Calculated properties

high-temperature V3O5 by GAM → net magnetic moment μ 0.62 Bohr magnetons per atom